DFT results

Within DFT-r2SCAN, the (100) surface of Pd3Ni7 (C2/m) (6.4 Å film) is found to have a workfunction of 4.44 eV.